Relaxed structures from a DFT study of the aqueous equilibrium [Sn(H2O)5]²⁺ + C10H12N2O8⁴⁻ ⇌ [Sn(C10H12N2O8)]²⁻ + 5 H2O; ligand, in any protonation state: ethylenediaminetetraacetate

They can include metastable forms and fragments. Learned potentials proposed many of the starting structures.

A dissolved species (10 C, 12 H, 2 N, 8 O and 1 Sn atoms, charge -2, singlet), relaxed in B3LYP-D4 in a continuum of water:
33
pbc="F F F"
Sn -0.288 0.27 1.79
O 1.236 2.399 1.955
C 1.894 2.681 0.911
O 2.891 3.441 0.861
C 1.473 2.007 -0.401
N 0.115 1.439 -0.372
C -0.899 2.505 -0.44
C -2.293 2.025 -0.024
O -2.353 0.986 0.71
O -3.278 2.696 -0.395
C -0.09 0.478 -1.482
C 0.516 -0.878 -1.181
N -0.062 -1.489 0.04
C -1.37 -2.105 -0.238
C -2.203 -2.393 1.017
O -1.884 -1.794 2.086
O -3.171 -3.179 0.883
C 0.875 -2.48 0.595
C 2.094 -1.837 1.263
O 1.968 -0.632 1.658
O 3.116 -2.536 1.413
H 1.573 2.728 -1.23
H 2.197 1.2 -0.582
H -0.943 2.94 -1.452
H -0.622 3.313 0.254
H -1.168 0.38 -1.658
H 0.35 0.878 -2.412
H 0.365 -1.548 -2.045
H 1.599 -0.783 -1.038
H -1.966 -1.42 -0.857
H -1.243 -3.037 -0.814
H 1.209 -3.184 -0.186
H 0.363 -3.069 1.371

A dissolved species (10 C, 12 H, 2 N, 8 O and 1 Sn atoms, charge -2, singlet), relaxed in B3LYP-D4 in a continuum of water:
33
pbc="F F F"
Sn -0.948 -0.036 -1.595
O -1.307 -2.648 -1.893
C -0.512 -3.387 -1.243
O -0.318 -4.609 -1.45
C 0.33 -2.729 -0.143
N -0.215 -1.45 0.345
C -1.411 -1.692 1.177
C -2.441 -0.561 1.201
O -3.248 -0.531 2.151
O -2.451 0.252 0.217
C 0.827 -0.708 1.093
C 0.511 0.769 1.239
N 0.369 1.458 -0.065
C -0.335 2.739 0.119
C -0.855 3.363 -1.183
O -0.983 2.606 -2.187
O -1.159 4.58 -1.141
C 1.681 1.681 -0.705
C 2.206 0.526 -1.56
O 3.427 0.493 -1.805
O 1.355 -0.307 -2.021
H 1.321 -2.542 -0.582
H 0.468 -3.44 0.689
H -1.953 -2.562 0.776
H -1.12 -1.941 2.21
H 0.947 -1.143 2.1
H 1.783 -0.846 0.574
H -0.418 0.912 1.803
H 1.315 1.243 1.827
H -1.215 2.564 0.755
H 0.308 3.467 0.642
H 1.601 2.532 -1.396
H 2.439 1.946 0.05

A dissolved species (10 C, 12 H, 2 N, 8 O and 1 Sn atoms, charge -2, singlet), relaxed in B3LYP-D4 in a continuum of water:
33
pbc="F F F"
Sn -0.65 -0.074 -1.738
O -1.951 1.408 -0.454
C -2.45 1.041 0.663
O -3.201 1.747 1.364
C -2.162 -0.384 1.138
N -0.954 -1.015 0.57
C -1.125 -2.478 0.505
C -2.116 -2.945 -0.569
O -2.377 -2.149 -1.515
O -2.564 -4.113 -0.45
C 0.254 -0.684 1.361
C 0.734 0.737 1.136
N 1.077 1.015 -0.279
C 2.38 0.426 -0.646
C 2.344 -1.041 -1.077
O 1.244 -1.495 -1.538
O 3.404 -1.694 -1.008
C 1.094 2.47 -0.515
C 1.043 2.863 -1.996
O 0.597 2.006 -2.815
O 1.405 4.028 -2.286
H -3.045 -0.967 0.836
H -2.127 -0.399 2.239
H -0.155 -2.931 0.254
H -1.431 -2.879 1.486
H 0.046 -0.818 2.437
H 1.04 -1.403 1.101
H 1.613 0.918 1.777
H -0.034 1.455 1.448
H 2.783 0.968 -1.514
H 3.105 0.547 0.176
H 0.202 2.91 -0.047
H 1.976 2.933 -0.042

A dissolved species with 12 outer waters (10 C, 36 H, 2 N, 20 O and 1 Sn atoms, charge -2, singlet), relaxed in B3LYP-D4 in a continuum of water:
69
pbc="F F F"
Sn -0.222 -0.478 0.879
O 0.46 2.057 1.341
C 1.149 2.553 0.406
O 2.005 3.466 0.546
C 0.971 1.981 -0.997
N -0.138 1.02 -1.122
C -1.433 1.719 -1.156
C -2.616 0.792 -0.897
O -2.379 -0.331 -0.357
O -3.759 1.211 -1.203
C 0.019 0.182 -2.335
C 1.041 -0.919 -2.137
N 0.685 -1.823 -1.015
C -0.306 -2.829 -1.432
C -1.011 -3.519 -0.264
O -0.94 -2.96 0.874
O -1.642 -4.57 -0.517
C 1.903 -2.47 -0.497
C 2.777 -1.498 0.292
O 2.183 -0.521 0.859
O 4.003 -1.715 0.368
H 0.851 2.811 -1.715
H 1.915 1.479 -1.248
H -1.575 2.235 -2.121
H -1.455 2.487 -0.369
H -0.958 -0.25 -2.584
H 0.32 0.811 -3.19
H 1.141 -1.5 -3.069
H 2.027 -0.486 -1.929
H -1.092 -2.337 -2.022
H 0.16 -3.591 -2.08
H 2.488 -2.919 -1.315
H 1.624 -3.278 0.195
O -6.117 0.236 -0.213
H -6.732 0.18 -0.96
H -5.278 0.592 -0.599
O 4.351 2.509 1.806
H 3.554 2.903 1.392
H 3.986 1.82 2.412
O 4.439 1.514 -2.394
H 4.812 1.176 -1.537
H 5.183 1.499 -3.015
O -4.477 -2.018 0.172
H -5.225 -1.387 0.123
H -3.705 -1.45 -0.067
O -2.743 -0.53 3.891
H -3.176 -0.649 4.749
H -2.919 -1.372 3.403
O -4.164 3.635 -2.429
H -5.118 3.782 -2.358
H -4.01 2.767 -1.983
O -3.211 -5.596 1.515
H -2.632 -5.276 0.782
H -3.369 -4.778 2.025
O 1.031 2.11 3.966
H 1.369 2.976 4.239
H 0.811 2.21 3.003
O 5.392 0.683 0.006
H 4.931 -0.156 0.23
H 5.033 1.351 0.641
O 3.172 0.467 3.253
H 2.419 0.996 3.604
H 2.829 0.077 2.416
O -3.178 -2.838 2.441
H -3.789 -2.536 1.726
H -2.32 -2.928 1.957
O 3.658 4.103 -1.604
H 3.05 3.9 -0.856
H 3.947 3.219 -1.922
